DFT results

* orthorhombic Ba2MgPuS5 [Cmc21]: r²SCAN+rVV10 magnetic moment per atom 0.44 μB per atom
* Ag2CuTaS4 [Pmn21]: r²SCAN volume per atom 21.7 Å³ per atom
* LiAlSiO4·H2O [Pna21]: r²SCAN valence-band separation E_v1 − E_v2 0.00 eV
* monoclinic Ca5Mg2Sr5 [C2/m]: r²SCAN shear elastic modulus 7.1 GPa, modulus of elasticity 18.5 GPa, Poisson's ratio 0.30, mass per unit volume 2.14 g/cc, hydrostatic bulk modulus 15.6 GPa, Ranganathan–Ostoja-Starzewski anisotropy index 4.1
* monoclinic Mo8TaW2 [C2/m]: r²SCAN N(E_F) with SOC 0.44 per eV per atom
* monoclinic (C3H5ON2)(NO3) [Cc]: r²SCAN+rVV10 N 2p orbital occupancy per atom 2.8, N 2p-band center vs. VBM (occupied states) -6.76 eV
* triclinic C18H21O6P [P1]: r²SCAN+rVV10 ΔE_hull 200 meV atom⁻¹, E_coh 4.86 eV per atom, mass per unit volume 1.43 g/cc
* Rb2Pt3Se4 [Fmmm]: r²SCAN+rVV10 nearest-neighbour Pt–Se distance 2.47 angstrom, nearest-neighbour Rb–Se distance 3.58 angstrom
* hexagonal B2BaPt6 [P6/mmm]: r²SCAN color coordinate L* 73, a* 0.00, b* value -4, chroma (C*_ab) 4
* tetragonal Au13Zn3 [P4mm]: r²SCAN absorptive part of the interband relative permittivity at 3 eV 9.0, absorptive part of the interband relative permittivity at 5 eV 4.4
* monoclinic Ca2InNi2 [C2/c]: r²SCAN theoretical bandgap energy 0.00 eV
* monoclinic As4GePd [P21/c]: r²SCAN average atomic basin volume of palladium from Bader analysis 17.3 Å3, average atomic basin volume of germanium from Bader analysis 16.1 Å3, average atomic basin volume of arsenic from Bader analysis 20.7 Å3
* hexagonal AlC2GaZr4 [P-6m2]: r²SCAN mean atoms-in-molecules (AIM) charge on Zr 1.61 e, mean atoms-in-molecules (AIM) charge on Ga -1.09 e, mean atoms-in-molecules (AIM) charge on Al -0.96 e, mean atoms-in-molecules (AIM) charge on C -2.20 e
* Rb8ThMo6O24 [C2/c]: r²SCAN mean atoms-in-molecules (AIM) charge on Rb 0.89 e, mean atoms-in-molecules (AIM) charge on Th 2.87 e, mean atoms-in-molecules (AIM) charge on Mo 2.67 e, mean atoms-in-molecules (AIM) charge on O -1.08 e
* monoclinic LiNbO6U [P21/c]: r²SCAN electron DOS mass m_de 4.0 m0, effective conduction band density of states (300 K) 2e+20 cm^-3, energy distance from the lowest conduction band to the next 0.00 eV, effective mass (holes) 7.4 m0, effective hole mass for density of states calculations 8.6 m0, effective density of states at the valence band edge at room temperature 6.3e+20 cm^-3
* orthorhombic BiPd2Pt [Pmma]: r²SCAN bulk resistivity times mean free path along the axis where the product is largest 31.3 ×10⁻¹⁶ Ω m²
* Fr3MnH6 [Fm-3m]: r²SCAN mean atoms-in-molecules (AIM) charge on Fr 0.76 e, mean atoms-in-molecules (AIM) charge on Mn 1.20 e, mean atoms-in-molecules (AIM) charge on H -0.58 e
* trigonal NbV8W3 [P3m1]: r²SCAN absorptive part of the interband relative permittivity at 3 eV 21, absorptive part of the interband relative permittivity at 5 eV 18
* Ba2ZnIn3Sn4 [P-4m2]: r²SCAN In 5p orbital occupancy per atom 2.2, DOS-weighted average of E − E_F over occupied In 5p states -3.72 eV, Sn 5s orbital occupancy per atom 1.5, DOS-weighted average of E − E_F over occupied Sn 5s states -7.42 eV, Sn 5p orbital occupancy per atom 3.1, DOS-weighted average of E − E_F over occupied Sn 5p states -2.78 eV
* cubic Ag7Rh [Fm-3m]: r²SCAN main component V_zz of the EFG tensor at Rh 0.00 ×10²¹ V/m²
* monoclinic Ge4Sr5 [C2/m]: r²SCAN Ge 4s orbital occupancy per atom 1.6, DOS-weighted average of E − E_F over occupied Ge 4s states -8.22 eV, Ge 4p orbital occupancy per atom 3.7, DOS-weighted average of E − E_F over occupied Ge 4p states -2.06 eV
* orthorhombic Ba2Cu2LaO7Tl [Pmm2]: r²SCAN shifted to the HSE06 gap refractive index n (λ → ∞) 2.33, electronic contribution to the dielectric constant 5.41, index of refraction at 589 nm 2.55, birefringence in the long-wavelength limit 0.171, optical birefringence at 589 nm 0.334, threshold energy for direct absorption of 1 per micrometer 2.66 eV
* triclinic Al2MnS3Se [P1]: r²SCAN mean atoms-in-molecules (AIM) charge on Mn 1.22 e, mean atoms-in-molecules (AIM) charge on Al 2.32 e, mean atoms-in-molecules (AIM) charge on Se -1.39 e, mean atoms-in-molecules (AIM) charge on S -1.49 e
* tetragonal CuHf4Pd [P4/mmm]: r²SCAN nearest-neighbour Hf–Cu distance 2.84 angstrom, nearest-neighbour Hf–Pd distance 2.88 angstrom